Calculated properties

PBE0-D3(BJ)//ωB97X-D3(BJ) gives the gas-phase ligand-exchange reaction InF3 + GeH4 → InHF2 + GeH3F (remark: not checked against measurements) a ΔH‡ (298 K, singlet path, vs. separated reactants) of 7.5 kJ mol⁻¹.